Calculated properties

At the r²SCAN molecular dynamics level, one impact of a neutral 50 eV Ar atom on partially F-substituted H–Si(111), one H per top Si atom before 7.8 H→F exchanges per nm² (straight down the normal, aimed 1.72 Å off the F atom sitting 1.6 Å above the top and 1.72 Å off the Si atom at the top, slab at 0 K) (remark: not checked against measurements; the slab is thin for this impact; one trajectory, not a mean) shows a relaxed Ar depth below the highest host atom (negative above), for the Ar that stays of 1.7 Å, a distance from the Ar that stays to the nearest Si atom (after relaxing) of 3.19 Å, a broken-bond count in the slab among the atoms that remain, after relaxation of 14 and a bond formation count in the slab between the remaining atoms, after relaxing of 19.